First-principles data

Compound & System & Functional & Remark & Result \\
\hline
amorphous Si3N4 with 4.3 NH2 and 4.3 NH per nm² & etch step (*N)3SiF + HCl(g) → (*N)2SiClF + *NH (HCl breaking the Si-N back bond), at the Si that starts bonded to F at 1.61, N at 1.74, N at 1.74 and N at 1.75 Å, whose 1.74 Å bond breaks, 1.16 nm² cell & RPBE//r2SCAN+rVV10 & r2SCAN+rVV10 missed its lab check on barriers; a higher saddle may lie on the way; a proton is already shared or passed in the adsorbed state; its edge-sharing tetrahedra may be unusually reactive; one patch of a glass that a learned potential made; one site of one small amorphous model; the saddle covers only a later part of the step; the surface is metastable, as it has a lower form & activation barrier (from the adsorbed state) 2.35 eV \\
amorphous SiO₂ surface with 1.4 free OH/nm² & etch step (*O)3Si(OH) + HCl(g) → (*O)3SiCl + H2O(g) (HCl replacing OH), at the silicon atom originally bound to oxygen at 1.62, 1.64, 1.64 and 1.66 Å, with the 1.62 Å bond being cleaved, 1.45 nm² slab model & HSE06-D3(BJ)//r2SCAN+rVV10 with a ωB97M-V cluster correction & r2SCAN+rVV10 missed its lab check on barriers; one patch of a glass that a learned potential made; one site of one small amorphous model; other bonds change too; the surface is metastable, as it has a lower form & activation barrier (from the adsorbed state) 1.29 eV; overall barrier (largest rise from any state to a later one, desorption included) 1.29 eV \\
H-terminated Si(110) except at the reaction site & reaction GeCl4(g) → GeCl3* + Cl* (dissociative adsorption) at two top atoms that face each other across a trough (bare Si and bare Si), slab model with a 1.25 nm² lateral cell & HSE06-D3(BJ)//r2SCAN+rVV10 & r2SCAN+rVV10 missed its lab check on barriers & activation barrier (from the adsorbed state) 0.09 eV; transition-state energy (relative to the separated reactants) -0.43 eV; reverse barrier 2.74 eV; overall barrier (largest rise from any state to a later one) 0.09 eV \\
amorphous HfO₂ with a surface OH density of 6.7 nm⁻² & reaction O-H* + AlMe2Cl → O-AlMeCl* + CH4 (first ligand exchange), simulation box cross-sectional area: 1.19 nm2 & RPBE//r2SCAN+rVV10 & r2SCAN+rVV10 missed its lab check on barriers; one patch of a glass that a learned potential made; other bonds change too & activation barrier (from the adsorbed state) 0.79 eV; transition-state energy (relative to the separated reactants) -0.44 eV; reverse barrier (from the adsorbed products) 1.93 eV \\
Ge(111), with one H on each top Ge atom & etch step (*Ge)GeH2F → *GeH + GeHF(g) (GeHF leaving), 1.25 nm² cell & RPBE//r2SCAN+rVV10 & r2SCAN+rVV10 missed its lab check on barriers & activation barrier 1.53 eV; overall barrier (largest rise from any state to a later one, desorption included) 1.53 eV \\
chlorinated α-Al₂O₃(0001) with 5.1 terminal Cl and 5.1 bridging OH per nm² & reaction O-H* + HfCl4 → O-HfCl3* + HCl (first ligand exchange), simulation box cross-sectional area: 1.37 nm2 & RPBE//r2SCAN+rVV10 & r2SCAN+rVV10 missed its lab check on barriers & activation barrier (from the adsorbed state) 2.95 eV; transition-state energy (relative to the separated reactants) 3.90 eV; reverse barrier (from an intermediate) 0.48 eV \\
clean InAs(111)B-(2×2) surface & reaction In(CH3)3(g) → In(CH3)2* + CH3* (dissociative adsorption) at two atoms of one trimer (bare As and bare As), slab model with a 1.92 nm² lateral cell & RPBE//r2SCAN+rVV10 & r2SCAN+rVV10 missed its lab check on barriers & activation barrier (from the adsorbed state) 0.84 eV; transition-state energy (relative to the separated reactants) 1.13 eV; overall barrier (largest rise from any state to a later one) 1.13 eV \\